Simulation summary

crystal & space group & system & theory & work function φ [eV] \\
\hline
ThCr2Si2-type PrCo2P2 & - & (001) facet, terminated by P over 2 Co & r2SCAN & 5.09 \\
GdAu & Cmcm, no. 63 & (010) facet, terminated by Gd over Au & r2SCAN & 3.17 \\
Pd5TlAs & P4/mmm, no. 123 & (001) facet, terminated by PdTl over 2 Pd & r2SCAN & 4.13 \\
MgCu2-type SrAl2 & Fd-3m, no. 227 & (111) facet, terminated by Al over Sr & r2SCAN & 2.98 \\
Cu3SbSe4 & I-42m, no. 121 & (110) facet, terminated by CuSbSe2 over Se & r2SCAN & 5.27 \\
Y3Co2 & Pnnm & (100) surface, ending in Y over Co & r2SCAN & 2.57 \\
SrIrGe3 & I4mm, no. 107 & (001) facet, terminated by half a plane of Sr over Ir & r2SCAN & 2.25 \\
Hf5NiSn3 & P63/mcm, no. 193 & (10-10) facet, terminated by Sn over Hf & r2SCAN & 4.33 \\
C15 CaNi2 & Fd-3m & (111) surface, ending in Ca over 3 Ni & r2SCAN & 2.25 \\
Pt4Zn3Al & I4/mmm, no. 139 & (101) facet, terminated by half a plane of Pt over Zn and Pt & r2SCAN & 4.76 \\
BaAg2GaSn & Imm2, no. 44 & (011) facet, terminated by Ag over Ag and Ga & r2SCAN & 3.92 \\
Co2AlSi2 & P-3m1 & (01-11) surface, ending in Si over Co & r2SCAN & 4.68 \\
HfFe6Ga6 & Immm, no. 71 & (101) facet, terminated by HfFe2Ga2 over Ga & r2SCAN & 4.33 \\
Pd3Se & Cmcm & (110) surface, ending in Pd over Se & r2SCAN & 4.86 \\
Y3GaO & Cmcm, no. 63 & (130) facet, terminated by Ga over Y & r2SCAN & 3.22 \\
Sr2NiPt3Al4 & P-4m2, no. 115 & (100) facet, terminated by SrPt2Al2 over SrNiPtAl2 & r2SCAN & 3.68 \\
Sr3Ga4 & Immm & (011) surface, ending in Sr over Ga & r2SCAN & 2.75 \\
SrCaGe2 & Pmc21, no. 26 & (102) facet, terminated by Ge over Ca & r2SCAN & 3.40 \\
Y2Al & Pnma & (100) surface, ending in Y over Al & r2SCAN & 3.34 \\
MnPdGe & P-62m, no. 189 & (10-10) facet, terminated by Mn over Ge & r2SCAN & 4.39 \\
Sc5Ir4Si10 & P4/mbm, no. 127 & (100) facet, terminated by Sc over Si & r2SCAN & 3.78 \\
V2Rh3Ir3 & Amm2 & (100) surface, ending in VRh2Ir over VRhIr2 & r2SCAN & 5.14 \\
L12 HoAl3 & - & (100) facet, terminated by 2 Al over HoAl & r2SCAN & 4.40 \\
Ti3AlN & Pm-3m, no. 221 & (111) facet, terminated by Ti3Al over N & r2SCAN & 4.54 \\